DFT results

Sc4Al3N7 (R3m), C substituting for N (site 2 of 7), 14.3% C
functional: r2SCAN
remark: doubtful
net spin magnetic moment per cell: 0.070 μ_B
largest single-site spin moment (m_max): 0.053 μ_B